At the r2SCAN level, an In atom (neighbours O at 2.04, 2.09, 2.12 and 2.20 Å; nearest metal Ga at 3.26 Å; 2.16 Å from the defect) with the most spin in its sphere at an O vacancy (charge +1; the missing O was bonded to 2 In and 2 Zn; nearest metals Zn at 1.9 Å, In at 2.2 Å, In at 2.3 Å, Zn at 2.5 Å and Zn at 3.2 Å) in InGaZnO₄ quenched into the amorphous state at 270 K ps⁻¹ (remark: not checked against measurements; a learned potential made the glass; this method's Ga and In couplings were 30 to 70% too small in two measured radicals; the isotropic part lacks core polarization; this form is never the stable one in HSE06) shows an isotropic hyperfine interaction with the indium-115 nucleus of 1565 MHz, a smallest-magnitude principal value of the ¹¹⁵In hyperfine tensor of 1528 MHz, a ¹¹⁵In hyperfine interaction along the principal axis of second-strongest coupling of 1531 MHz and an A_max(¹¹⁵In) (hyperfine principal value of largest magnitude) of 1635 MHz. According to LAK on r2SCAN geometries, an In atom (bonded to 6 O; 3.85 Å from the defect) at an O vacancy holding one H (charge -1; as H on metal; the missing O was bonded to 2 Ga and 1 Zn; nearest metals Zn at 1.7 Å, Ga at 1.8 Å, Ga at 2.6 Å, Zn at 2.9 Å and In at 3.2 Å) in amorphous In-Ga-Zn oxide (In:Ga:Zn = 2:1:2) (remark: such values missed their lab check, which had only other elements; a learned potential made the glass; it may ionize in a larger cell; metals trap two of the electrons, and in HSE06 such forms are almost never as stable as charge +1; includes a lasting rearrangement of the glass) has a ¹¹⁵In quadrupolar coupling constant C_Q of -140 MHz.